Ni2Al3 in No. 164, interstitial fluorine atom, stablest site, F surrounded by 2 Al atoms, host Ni shifted off lattice sites by r²SCAN → minimum F-Al distance 1.79 Å, F–vacancy distance (vacancy on the nearest ideal Ni site) 1.16 Å